DFT results

Formula, System, Method, Remark, A_iso(⁵⁵Mn) [MHz], ⁵⁵Mn anisotropic hyperfine coupling b (A∥ = a + 2b) [MHz]
wurtzite gallium mononitride, "Mn_Ga-Sc_Ga pair, charge 0, spin 2, about Cs symmetry, nucleus: Mn with 4 N at 1.92 to 2.04 Å, part of the defect and with the most spin", HSE06, "transition-metal guests' couplings missed their lab check; the orbital term is left out, and may be large", -98.2, 21.8